DFT results

the gas-phase unimolecular decomposition of the AsCl2(NiPr2) cation to the AsCl2 cation and neutral NiPr2 was studied in ωB97M-V//ωB97X-D3(BJ) (remark: not checked against measurements; the ion is at best metastable), where its dissociation energy at 0 K equals 3.14 eV.
the gas-phase dissociation AsH(NEt2)2⁺ → As(NEt2)2 + H⁺ was studied in ωB97M-V//ωB97X-D3(BJ) (remark: not checked against measurements), where its dissociation energy at 0 K equals 9.15 eV.
Within ωB97M-V//ωB97X-D3(BJ), the gas-phase dissociation CrO2(NMe2)2⁺ → CrO(NMe2)2 + O⁺ (remark: not checked against measurements; the double hybrid and the other functionals disagree; spin-contaminated) is found to have a dissociation energy at 0 K of 10.86 eV.
Within ωB97M-V//ωB97X-D3(BJ), the gas-phase dissociation NbF5(OMe2)⁻ → NbF5⁻ + Me2O (remark: not checked against measurements) is found to have a dissociation energy at 0 K of 0.56 eV.